Calculated properties

When a Ga atom (bonded to 4 O; 3.20 Å from the defect) at an O vacancy holding one H (charge -1; as H on metal; the missing O was bonded to 3 In and 1 Ga; nearest metals Ga at 1.7 Å, In at 1.9 Å, In at 2.4 Å, In at 2.5 Å and In at 3.6 Å) in non-crystalline In-Ga oxide of metal composition In:Ga = 3:1 is calculated with r²SCAN (remark: not checked against measurements; a learned potential made the glass; it may ionize in a larger cell; metals trap two of the electrons, and in HSE06 such forms are almost never as stable as charge +1; without the cell's charged background, about 0.2 eV higher per unit of positive charge; with the core hole its sign may differ), the ΔEB(Ga 1s, initial state) with respect to the pristine-film Ga average is 0.33 eV and the initial-state chemical shift of the Ga 1s XPS binding energy from the same atom's defect-free value is -0.28 eV.
When an O atom (bonded to 3 In and 1 Ga at 1.92 to 2.31 Å) in In-Ga-Zn oxide (amorphous, 2:1:3 metal atomic ratio) (defect-free, quenched sample 7) is calculated with LAK on r2SCAN geometries (remark: such values missed their lab check; a learned potential made the glass), the C_Q(¹⁷O) is 2.29 MHz.
We ran r²SCAN on a suspended (111)-oriented film, 0.76 nm in thickness, of CoSi (cobalt monosilicide) in P213 (12 atomic layers, unlike faces with the top one Co-terminated and cut 0.71 Å above the next Si layer, with 3 Cl atoms/nm² adsorbed in an ordered layer on the top face, 300 K, current along [1-21]) (remark: not checked against measurements; magnetic here, unlike the bulk, perhaps spuriously; functionals differ widely on its moments) and found that its width-normalized ballistic conductance is 1.45 G₀/nm, its area-specific ballistic conductance G_bal/A is 0.148 ×10¹⁵ S/m², its specific ballistic conductance (G/A) divided by its bulk value is 2.22, its CRTA conductivity divided by the bulk value at identical τ is 3.02, its ratio of majority-spin to total ballistic conductance is 98 % and its ballistic conductance normalised by that of the bare film for the same transport direction is 0.816.
We ran r2SCAN ΔSCF on r2SCAN+rVV10 geometries on a C atom (in C8H19HfO3; bonded to O and 3 C; one of 2 alike) of the adsorbed product of the step O-Hf(OtBu)3* + H2O → O-Hf(OH)(OtBu)2* + tBuOH (earlier: Hf(OtBu)4 binds at O-H and loses OtBu as tBuOH) on hydroxylated monoclinic HfO2(-111), with 2.3 terminal OH and 2.3 bridging OH per nm² (coverage 0.76 per nm²) (remark: not checked against measurements; the product may have lower forms) and found that its core-level C 1s binding-energy shift (relative to C bonded to O and 3 C in gaseous Hf(OtBu)4) is 0.18 eV, its initial-state part of the C 1s shift (relative to C bonded to O and 3 C in gaseous Hf(OtBu)4) is 0.88 eV and its final-state (screening) part of the C 1s shift (relative to C bonded to O and 3 C in gaseous Hf(OtBu)4) is -0.70 eV.
When Ga on Al's site next to interstitial H in alpha-Al2O3 in R-3c (charge 0, spin 1/2, about C3 symmetry, nucleus: H with 1 Ga at 1.86 Å, 1 Al at 1.96 Å and 6 O at 2.02 to 2.07 Å, part of the defect and with the most spin) is calculated with HSE06 (remark: this charge is never the stable one), the ¹H HFC Axx (principal value of smallest magnitude) is 1374 MHz, the ¹H hyperfine parameter A2 (principal values ordered by magnitude) is 1374 MHz and the strongest principal component of the ¹H hyperfine interaction is 1398 MHz.
When a surface W atom (bonded to H and 10 W; level with the adsorbate-free surface's top heavy atom; one of 4 alike) beside the adsorbed product of the step SiH3* → SiH2* + H* (earlier: SiH4 dissociates at its bond to H) on bare W(110) (coverage 0.88 per nm²) is calculated with RPBE ΔSCF on r2SCAN+rVV10 geometries (remark: its lab check passed, but had no case like this; the product may have lower forms), the W 4f7/2 core-level binding energy (CLBE, Fermi-level reference, aligned to one measured peak) is 31.17 eV and the tungsten 4f7/2 core-electron binding energy shift (ΔCEBE) from the same level in the substrate is -0.22 eV.
We ran DD-PBE0 on HSE06 geometries on the N_{O}-W_{Hf} complex in HfZrO4 (hafnium zirconate) in Pc (polar orthorhombic phase, Hf and Zr in alternate (001) planes, charge -1, spin 1, on the O site with 2 Hf and 2 Zr at a mean 2.19 Å, about C1 symmetry, nucleus: Zr with 6 O at 2.11 to 2.33 Å and 1 N at 2.18 Å, 3.35 Å from the atom with the most spin) (remark: hardly checked against measurements for such a metal; the isotropic part lacks core polarization) and found that its b(⁹¹Zr) (axial hf coupling, A∥ = a + 2b) is -0.70 MHz.
When vapor-phase SiCl2 insertion into a bond of IrH(CO)4 producing Ir(SiHCl2)(CO)4 is calculated with ωB97M-V on a saddle from the learned potential OrbMol-v2 (remark: not checked against measurements; DFT didn't confirm this saddle), the relative electronic energy ΔE of the singlet TS (separated reactants as zero) is 117.2 kJ/mol.
We ran HSE06 ΔSCF on an O atom (bonded to 2 Si at 1.63 to 1.64 Å with an angle of 142°; 3.8 Å from the defect's centre; 2.0 Å into the amorphous SiO2 from the SiO2/HfO2 interface nearest the channel's lower face) at a Si dangling bond (backed by two Si and one O) with added OH (charge 0; 0.7 Å into the amorphous SiO2 from the Si/SiO2 interface at the channel's lower face) in a stack of La-incorporated HfO2/SiO2 on Si(001) (remark: atoms' shifts narrowly missed their lab check; one small model of the interface) and found that its O 1s core-level shift relative to the same atom in the defect-free structure is 0.09 eV.
We ran r2SCAN+rVV10//rev-vdW-DF2 on solid Ni(hfac)2(MeCN)2 (molecular crystal, space group Cmce, 2 formula units per primitive cell) (remark: the same calculation in rev-vdW-DF2 missed its lab check on differences between like compounds) and found that its electronic sublimation energy (no vibrational corrections) is 194.7 kJ/mol and its molar enthalpy of sublimation at T = 298 K, taken as the electronic sublimation energy minus 2RT is 189.8 kJ/mol.
When WF6 adsorbed on AlN(10-10), with one F on each top Al and one H on each top N (coverage 1.08 per nm², intact) is calculated with rev-vdW-DF2//r2SCAN+rVV10 (remark: not checked against measurements), the E_slab+ads − E_slab − E_ads,free is -0.34 eV.
When the gas-phase dissociative electron attachment e⁻ + TiCl3(dmp) → TiCl3⁻ + dmp (dmp: 3-dimethylaminopropyl) is calculated with r2SCAN-D4//ωB97X-D3(BJ) (remark: not checked against measurements), the thermodynamic threshold energy at 0 K is 0.93 eV.